DFT results

r²SCAN gives In$_{4}$Au$_{2}$Y [P2$_{1}$/m, No. 11] a ΔE$_{f}$ of -0.48 eV atom⁻¹.

r²SCAN gives HfCr2 [Fd-3m] a ΔE$_{f}$ of 0.09 eV atom⁻¹.